First-principles data

* reaction RuO(chd)* → Ru(chd)* + O* on Ru(0001), chd: 1,3-cyclohexadiene: RPBE//rev-vdW-DF2 (remark: the barrier may be far too high, as the path may not begin at the reactant's lowest pose; the top lies below the separated reactants or products) activation barrier from the adsorbed reactant -0.06 eV
* elementary step CH3CCHCCH3* + * → CH3CCHCCH2* + H* on θ-CuAl2(001) with Al termination: RPBE//rev-vdW-DF2 activation barrier from the adsorbed reactant 1.24 eV
* the reaction cyclo[CCCHCHCH]* → CCHCHCHC* on Al-terminated Al3Ta(110): r2SCAN+rVV10//rev-vdW-DF2 (remark: the same calculation in rev-vdW-DF2 missed its lab check) activation barrier from the adsorbed reactant 0.81 eV
* reaction Pt(acac)* → Pt(CH3C(O)CHC(CH2)O)* + H* on Pt(111), acac: acetylacetonate: rev-vdW-DF2 (remark: this method missed its lab check) activation barrier from the adsorbed reactant 0.79 eV
* the reaction SiH3Br* → SiH3* + Br* on Si-terminated C54-TiSi2(111) precovered with 17.6 Si per nm², 1.36 nm² cell: optB88-vdW//rev-vdW-DF2 (remark: the same calculation in rev-vdW-DF2 missed its lab check on clean surfaces' barriers; the surface itself rearranges; the layer rearranges into a lower form than its reference; the layer has a lower arrangement that the search missed; counts from the reactant's rearranged layer; the search may have missed a lower arrangement of the layer) activation barrier from the adsorbed reactant 0.26 eV, reverse activation barrier from the separately adsorbed products 2.08 eV
* SiH2F(ads) → SiH2(ads) + F(ads) on the Mo(110) surface: optB88-vdW//rev-vdW-DF2 (remark: the same calculation in rev-vdW-DF2 missed its lab check) activation barrier from the adsorbed reactant 0.71 eV
* SiCl3OH* → SiCl3* + OH* on Si-terminated tetragonal MoSi2(112): rev-vdW-DF2 (remark: this method missed its lab check) activation barrier from the adsorbed reactant 0.79 eV, energy of the transition state relative to the gas-phase reactant 0.25 eV
* N2_ad → 2 N_ad on Ir(211): RPBE//rev-vdW-DF2 (remark: a much lower path may exist) activation barrier from the adsorbed reactant 2.02 eV, energy of the transition state relative to the gas-phase reactant 1.40 eV